First-principles data

When TlNpSnCl6 (P-31c) is calculated with HSE06, the computed band gap is 3.7 eV.

When CrTiF5 (C2/m) is calculated with HSE06, the computed band gap is 3.3 eV.

We ran r2SCAN on Gd2H4S (R-3m) and found that its computed band gap is 1.7 eV.

When C10H8CdN2O2S2 (P21/c) is calculated with HSE06, the computed band gap is 3.0 eV.